Simulation summary

| Formula | Symmetry | Case | Method | Remark | Result |
|---|---|---|---|---|---|
| (101) surface of α-cristobalite SiO<sub>2</sub> with 4.9 Q³ silanols per nm² | - | reaction O-SiHCl2* + NH2 → O-SiCl2* + NH3 (hydrogen abstraction by a radical; following O-H* + SiHCl3 → O-SiHCl2* + HCl; the grafted Si is bonded to one O of the surface), in-plane supercell area of 1.63 nm² | transition-state theory on HSE06-D3(BJ)//r²SCAN+rVV10 with a ωB97M-V cluster correction | not checked against measurements; depends by tenths of an eV on whether the radical is hydrogen-bonded; depends on whether the radical takes a hydrogen bond | log10 of the number of barrier crossings per second per free site from the gas at 1 Torr and 100 °C 0.8; log10 of the number of barrier crossings per second per free site from the gas at 1 Torr and 200 °C 1.5; log10 of the number of barrier crossings per second per free site from the gas at 1 Torr and 300 °C 1.9; log10 of the number of barrier crossings per second per free site from the gas at 1 Torr and 400 °C 2.3 |
| OH- and H-passivated Si(100)-2×1 with one of each per dimer, lined up on opposite sides of the dimer row | - | reaction O-H* + AlCl3 → O-AlCl2* + HCl (first ligand exchange), in-plane supercell area of 1.18 nm² | transition-state theory on HSE06-D3(BJ)//r²SCAN+rVV10 | r2SCAN+rVV10 missed its lab check on barriers | log10 of the rate constant (s⁻¹) for reaction from the adsorbed state at 100 °C 0.5; log10 of the rate constant (s⁻¹) for reaction from the adsorbed state at 200 °C 3.0; log10 of the rate constant (s⁻¹) for reaction from the adsorbed state at 300 °C 4.7; log10 of the rate constant (s⁻¹) for reaction from the adsorbed state at 400 °C 5.9 |
| Na atom inserted into amorphous Nb<sub>2</sub>O<sub>5</sub> | - | charge state +1, averaged over cells | r²SCAN+rVV10 on r²SCAN geometries | not checked against measurements; a learned potential made the glass | E<sub>m</sub> for migration 10 Å away from the lowest-energy site 1.39 eV |
| reaction Al(acac)(CH3)2* → Al(CH3)2* + acac* on Mo(321) | - | acac: acetylacetonate | rev-vdW-DF2 | the barrier may be far too high, as the path may not begin at the reactant's lowest pose | r(Al···O) of the scissile bond in the transition structure 2.90 Å; ν‡ (magnitude of the imaginary frequency, fixed slab) 102 1/cm; q<sub>ads</sub>(TS), net Bader charge -1.15 e; zero-point energy contribution to the forward activation barrier -0.04 eV |
| OH adsorbed on Co/Si-terminated CoSi<sub>2</sub>(110) | - | in-plane cell area 1.21 nm² | RPBE//rev-vdW-DF2 | not checked against measurements; the surface itself rearranges; at best metastable in rev-vdW-DF2; may be far too high, as forms that rebuild the surface were set aside | average formation energy per adsorbed species at 14.8 per square nanometre, relative to H<sub>2</sub>O and H<sub>2</sub> in the gas phase -0.20 eV |
| Cu self-diffusion along the coincidence interface of Cu(111) with Mo(110) | - | matched at 10:8 surface cells, rotated by 5.3°, Mo strained by 0.3% and -1.7% | RPBE | the same calculation in r2SCAN missed its lab check; an idealized interface | Cu vacancy migration energy along [-101] 0.46 eV; Cu vacancy migration energy along [1-21] 0.62 eV; activation energy for Cu self-interstitial migration along [-101] 0.37 eV; activation energy for Cu self-interstitial migration along [1-21] 0.60 eV |
| bare (0001) face of beta-Si<sub>3</sub>N<sub>4</sub> | - | N atom (in C9H24HfN3; bonded to 2 C and Hf, and to Si of the surface; N-C 1.45 to 1.49 Å, N-Hf 2.28 Å, N-surface Si 1.81 Å) of the adsorbed product of the step Hf(NEtMe)4 → Hf(NEtMe)3* + NEtMe*, coverage 0.67 × 10¹⁴ cm⁻² | r²SCAN ΔSCF on r²SCAN+rVV10 geometries | its lab check passed, but had no case like this; the surface is metastable, as it has a lower form; the product may have lower forms | E<sub>B</sub>(N 1s) (adsorbate-free surface E<sub>vac</sub> = 0, calibrated to one experimental line) 405.54 eV; XPS chemical shift of N 1s from the substrate component 2.90 eV; ΔBE_initial(N 1s) vs. substrate peak 2.78 eV; final-state component of the N 1s CLS (referenced to the substrate line) 0.12 eV |
| RuAl | Pm-3m | Au on Ru's site, rich limits set by the pure elements or spontaneous vacancies, ignoring other compounds | RPBE on r²SCAN geometries | not checked against measurements | heat of solution of bulk gold at the Ru-rich limit -0.12 eV; heat of solution of bulk gold at the Al-rich limit -1.39 eV |
| amorphous TiO<sub>2</sub> surface bearing 4.1 OH groups per nm² | - | reaction O-H* + Ru(EtCp)2 → O-Ru(EtCp)* + EtCpH (Ru(EtCp)2 = bis(ethylcyclopentadienyl)ruthenium) at a full inhibitor layer of aniline (bound by aniline + OH* → C6H6N* + H2O; 2.7 per nm²), 1.46 nm² surface unit cell, gas-phase pressure of 10 Pa | transition-state theory on r²SCAN+rVV10 | not checked against measurements; one patch of a glass that a learned potential made; with estimated vibrations | base-10 logarithm of the per-site net rate in s⁻¹ at 150 °C, assuming no competing reactions -20.2; base-10 logarithm of the per-site net rate in s⁻¹ at 250 °C, assuming no competing reactions -16.6; base-10 logarithm of the per-site net rate in s⁻¹ at 350 °C, assuming no competing reactions -14.2 |
| AlN, layered hexagonal, buckling suppressed by constraint, Dy dopant on 4.17% of cation sites | - | fully relaxed, single Al<sub>46</sub>Dy<sub>2</sub>N<sub>48</sub> SQS | HSE06 on r²SCAN+rVV10 geometries | not checked against measurements; 4f levels left out | E<sub>VBM</sub> − E<sub>VBM</sub>(wurtzite), aligned at the anions 1.21 eV; conduction-band offset relative to the wurtzite phase, aligned at the anions 0.25 eV |
| the gas-phase dissociative ionization e⁻ + InCl2(OSiH3) → InCl(OSiH3) + Cl⁺ + 2 e⁻ | - | - | r²SCAN-D4//ωB97X-D3(BJ) | not checked against measurements | E<sub>th</sub> (thermochemical, 0 K) 16.63 eV |
| In-Ga-O in the amorphous phase (In:Ga at. ratio 1:2) | - | In atom (bonded to 5 O; 2.87 Å from the defect) at interstitial H (charge +1; as a hydroxyl; nearest metals Ga at 2.5 Å, In at 2.6 Å, In at 2.6 Å, In at 2.9 Å and In at 2.9 Å) | r2SCAN | not checked against measurements; a learned potential made the glass; includes a lasting rearrangement of the glass; without the cell's charged background, about 0.2 eV higher per unit of positive charge; with the core hole its sign may differ | In 1s binding energy shift in the initial-state approximation, relative to the In mean in the pristine film 0.09 eV; In 1s BE shift (initial state only, same atom, defective minus pristine) 0.24 eV |
| V<sub>3</sub>P (vanadium phosphide) | P4<sub>2</sub>/n | - | optB88-vdW//rev-vdW-DF2 | not checked against measurements | harmonic Gibbs free energy of formation at 200 °C from solid V and black phosphorus -0.596 eV/atom; harmonic Gibbs free energy of formation at 300 °C from solid V and black phosphorus -0.588 eV/atom; harmonic Gibbs free energy of formation at 400 °C from solid V and black phosphorus -0.580 eV/atom |
| Ti-alloyed polar Pca2₁ Hf<sub>0.5</sub>Zr<sub>0.5</sub>O<sub>2</sub> with Ti on 6.25% of cation sites | - | Hf<sub>15</sub>Zr<sub>15</sub>Ti<sub>2</sub>O<sub>64</sub> SQS (one configuration), (111) film strained biaxially by +1%, collective polarization reversal, anions crossing the cation planes, Pbcm-mediated | r2SCAN | the same calculation in r2SCAN+rVV10 missed its lab check; real films switch at far lower fields | forward-switching intrinsic E<sub>c</sub>, from the steepest gradient of the energy–polarization path 15.0 MV/cm; theoretical intrinsic coercivity from the steepest slope of the polarization-reversal path, backward 15.9 MV/cm |
| 4H-SiC | - | Al–C defect pair (Al<sub>Si</sub>–C<sub>i</sub>), 4H host, defect with charge +1 and Cs point-group symmetry | r2SCAN | - | bond length r(C–C) in the defect center 1.254 Å; total magnetic moment (spin contribution) 0 μB |
| clean TiN(100) vs. a-Al<sub>2</sub>O<sub>3</sub> with 7.2 OH/nm² | - | initial uptake of MoOCl4 after the inhibitor aniline (100 Pa; a full layer wherever it stays), precursor partial pressure 10 Pa | transition-state theory on rev-vdW-DF2//r²SCAN+rVV10 (no better than guessing on published processes) | this method missed its lab check on sticking probabilities; first steps on ideal surfaces, not a film's selectivity; one patch of a glass that a learned potential made; the limits are for a further step that takes 1 s or no time; the slab has a lower form; this approach missed its lab check on selectivity; uptake on TiN(100) is rough | log₁₀ of uptake rate on TiN(100) over Al<sub>2</sub>O<sub>3</sub> (lower limit, 250 °C) -14.0; upper end of the estimated range of log10 of the TiN(100)-to-Al<sub>2</sub>O<sub>3</sub> uptake rate ratio at 250 °C -7.4 |